bare bixbyite In2O3(111), recoil ejection of In from the surface, kick 25° from the outward normal at a random open azimuth to the In atom, which has 5 In-O bonds to the surface and lies 0.87 Å below the highest atom, 1.78 nm² cell at 0 K, one trajectory after a recoil of 17.47 eV by r2SCAN molecular dynamics → greatest force pulling the In back 3.45 eV/Å, rise of the In at the greatest force 2.63 Å, angle of its flight from the normal (as the In comes clear) 37 degrees, kinetic energy of its lateral motion (as the In comes clear) 1.45 eV, kinetic energy of the slab (as the In comes clear) 1.41 eV, largest displacement in the slab (as the In comes clear) 1.71 Å